First-principles data

* At, Te substituting for At in a sheet, 1 in 32: LDA CBM depth below vacuum 5.92 eV
* Mg2SeI2 [P-3m1], two-dimensional structure, N = 3 layers: HSE06+D3 CBM depth below vacuum 3.31 eV
* VO2 (vanadium(IV) oxide) [P-1], (100) face, 9.2 Å thick film: HSE06 CBM depth below vacuum 6.15 eV
* Ag2Zn2TeO6 [C2/m], (010) face, 9.2 Å thick film: LDA CBM depth below vacuum 4.67 eV
* BiSbSe2Te [R3m], two-dimensional structure, 1-layer slab: HSE06@PBE CBM depth below vacuum 4.51 eV
* NaCoNi2O6 [C2/m], (010) face, 12.5 Å thick film: HSE06 CBM depth below vacuum 4.73 eV
* HgZn4Te5 [Imm2], (100) surface, 8.7 Å film: PBEsol CBM depth below vacuum 3.64 eV
* LaO3 [Cmcm], (001) face, 4.2 Å thick film: HSE06 CBM depth below vacuum 3.49 eV